Computed values

Compound; Symmetry; System; Theory; Remark; Result
fergusonite LuNbO4; C2/c; Ge substituting for Nb, 1 in 4; DFT (LDA); -; "computed maximum gap around the Fermi energy 3.554 eV; computed occupied-unoccupied gap 0.000 eV"
La4P3Sb; Pmmm; Ge on the P site (Ge_P) (site 2 of 2), 1 out of 12; DFT-HSE06; doubtful: it includes the strain energy of another functional's geometry; ΔE_sub 2.34 eV
BaAuSbSe3; P21/m; -; DFT-r2SCAN; -; ΔE_f -0.90 eV atom⁻¹
CaScZn4; F-43m; Hg substituting for Zn, 1 in 16; DFT-HSE06; -; average DOS within approximately ±0.4 eV of the Fermi level 0.414 states/eV per atom
La2Pt2Ge3; P21/m; Ga on the Ge site (Ga_Ge) (3-fold site), 1 out of 12; DFT-r2SCAN; -; ΔE_sub 0.07 eV
La3RuIn; R3c; -; DFT-r2SCAN; -; average DOS within approximately ±0.4 eV of the Fermi level 0.734 states/eV per atom
CuAl4; R-3m; -; DFT-PBEsol; -; average DOS within approximately ±0.2 eV of the Fermi level 0.388 states/eV per atom
Ir5Rh4Co; P4/mmm; -; DFT-PBEsol; -; B_0 334 GPa